DFT results

Q: What does r2SCAN+D3(BJ)-ATM give for a neutral Ru-on-Rh antisite in YRuRh2C [P4/mmm] (30-atom cell, from the pure elements)?
A: The formation energy E_f is 0.40 eV.

Task: estimate the PBEsol result for a neutral O vacancy (site 2 of 3) in CaMg3O4 [Pmmm] (32-atom cell, from the pure elements).
Answer: formation energy E_f 6.55 eV

Q: What does PBEsol give for neutral interstitial B (Bᵢ) in hexagonal scandium hafnium boride (Sc₂HfB₆) [P6/mmm, no. 191] (27-atom cell, from the pure elements)?
A: The formation energy E_f is 4.11 eV.

Q: What does MS1 give for a neutral vacancy on the Ba sublattice (V(Ba)) in tetragonal barium platinum iridium germanide (BaPtIrGe₂) [I4̄m2, no. 119] (25-atom cell, from the pure elements) (remark: doubtful: it includes the strain energy of another functional's geometry)?
A: The formation energy E_f is 2.45 eV.

Task: estimate the PBEsol result for a neutral In-on-Au antisite defect (In(Au)) (5-fold site) in tetragonal Ca₂Au₃InAl₄ intermetallic [P4̄m2, no. 115] (30-atom cell, from the pure elements).
Answer: formation energy E_f 1.43 eV

Q: What does SevenNet-l3i5+D3(BJ) (machine-learned potential) give for a neutral vacancy on the O sublattice (V(O)) (3-fold site) in tetragonal Hf₂ZrGeO₈ [I4̄2m, no. 121] (24-atom cell, from the pure elements)?
A: The formation energy E_f is 6.43 eV.

Task: estimate the MACE-MPA-0+D3(BJ) (machine-learned potential) result for a neutral vacancy on the Hg sublattice (V(Hg)) (next to 3 S and 1 Se) in monoclinic Hg₃S₂Se [Cm, no. 8] (36-atom cell, from the pure elements).
Answer: formation energy E_f 1.34 eV

Q: What does LDA give for a neutral Ge vacancy in Si3C2Ge [P-4m2] (48-atom cell, from the pure elements) (remark: doubtful: it includes the strain energy of another functional's geometry)?
A: The formation energy E_f is -0.87 eV.

Task: estimate the HSE06 result for a neutral H interstitial (Hᵢ) in monoclinic In₅P₂AsSb₂ [Cm, no. 8] (30-atom cell, from the pure elements).
Answer: formation energy E_f 1.55 eV

Q: What does MACE-MPA-0 (machine-learned potential) give for a neutral Hf interstitial in HfPtGa6 [R-3m] (32-atom cell, from the pure elements)?
A: The formation energy E_f is -0.12 eV.

Q: What does SevenNet-l3i5+D3(BJ) (machine-learned potential) give for a neutral vacancy on the F sublattice (V(F)) (5-fold site) in hexagonal K₂UF₆ (potassium hexafluorouranate(IV)) [P6̄2m, no. 189] (27-atom cell, from the pure elements)?
A: The formation energy E_f is 4.49 eV.

Task: estimate the PBEsol result for a neutral Sr vacancy in Sr2Au7Zn [P-4m2] (30-atom cell, from the pure elements).
Answer: formation energy E_f 3.60 eV

Task: estimate the optB88-vdW result for a neutral Ti vacancy (site 4 of 5) in Ti5V3C4 [Cm] (36-atom cell, from the pure elements) (remark: doubtful: it includes the strain energy of another functional's geometry).
Answer: formation energy E_f 4.42 eV

Task: estimate the r2SCAN+D3(BJ) result for neutral interstitial Mo (Moᵢ) in trigonal MoAs (molybdenum monoarsenide) [P3m1, no. 156] (36-atom cell, As-rich).
Answer: formation energy E_f 7.11 eV

Q: What does r2SCAN give for a neutral vacancy on the La sublattice (V(La)) in tetragonal LaRu₂GeSi [I4mm, no. 107] (25-atom cell, from the pure elements)?
A: The formation energy E_f is 5.02 eV.

Q: What does PET-OMAD-S (machine-learned potential) give for a neutral Ca-on-Pt antisite in CaMg2Pt [Pnma] (32-atom cell, from the pure elements)?
A: The formation energy E_f is 3.99 eV.

Task: estimate the HSE06 result for a neutral B interstitial (Bᵢ) in tetragonal Mg₂NiIn₈ intermetallic [P4/mmm, no. 123] (33-atom cell, from the pure elements) (remark: doubtful: it includes the strain energy of another functional's geometry).
Answer: formation energy E_f 2.09 eV

Task: estimate the PBEsol result for a neutral vacancy on the Nb sublattice (V(Nb)) (5-fold site) in orthorhombic Hf₂Nb₂CN₂ [Imm2, no. 44] (35-atom cell, from the pure elements).
Answer: formation energy E_f 4.16 eV

Task: estimate the AM05 result for a neutral Ga-on-In antisite defect (Ga(In)) (site 5 of 5) in triclinic In₅GaNAs₅ [P1, no. 1] (24-atom cell, from the pure elements) (remark: doubtful: it includes the strain energy of another functional's geometry).
Answer: formation energy E_f -0.41 eV

Q: What does r2SCAN give for a neutral vacancy on the Cs sublattice (V(Cs)) in trigonal Cs₂PbCl₆ (cesium hexachloroplumbate(IV)) [P3̄, no. 147] (27-atom cell, from the pure elements)?
A: The formation energy E_f is 6.29 eV.

Task: estimate the MACE-MPA-0 (machine-learned potential) result for a neutral vacancy on the P sublattice (V(P)) (site 1 of 2) in trigonal In₃N₂P [P3m1, no. 156] (36-atom cell, from the pure elements).
Answer: formation energy E_f 0.03 eV

Task: estimate the LDA result for a neutral vacancy on the Zr sublattice (V(Zr)) (site 1 of 2) in hexagonal MgZr₆Sn intermetallic [P6̄m2, no. 187] (24-atom cell, from the pure elements) (remark: doubtful: it includes the strain energy of another functional's geometry).
Answer: formation energy E_f 2.45 eV

Q: What does PBEsol give for a neutral vacancy on the Ca sublattice (V(Ca)) in tetragonal CaMgSn₆ intermetallic [P4/mmm, no. 123] (32-atom cell, from the pure elements)?
A: The formation energy E_f is 1.95 eV.

Task: estimate the PBEsol result for a neutral Pd-on-Ni antisite defect (Pd(Ni)) in tetragonal tungsten palladium nickel germanide (WPdNi₂Ge₂) [P4mm, no. 99] (24-atom cell, from the pure elements).
Answer: formation energy E_f 0.36 eV